DFT results

r2SCAN+rVV10 gives Ba3Sr6In2As6Te3 in Aem2 a density of 4.85 g/cm³, an energy above competing phases of 56 meV/atom and a cohesive energy of 3.90 eV/atom.

r2SCAN meta-GGA predicts that Ba2BiRuO6 in P6_3/mmc, #194 has a density of 7.03 g/cm³, an energy above competing phases of 26 meV/atom and a cohesive energy of 4.99 eV/atom.